Simulation summary

LAK gives Al2Sn2Se3S in Fmm2 a volume per atom of 28 Å³ per atom.
r²SCAN predicts that Cd₂ZnC₃N₆ in C2/m, monoclinic has a static relative permittivity of 13.
Experimentally, TaN (hexagonal) has a formation enthalpy of -251 kJ/mol (298 K). r²SCAN gives TaN (tantalum mononitride) in P6₃/mmc, hexagonal a ΔHf of -1.1 eV/atom.
OFR2 gives Zn₂Mg₂STe₃ in Pmm2, orthorhombic (uniaxial strain ∥ [100]: +1%) a volume per atom of 28 Å³ per atom.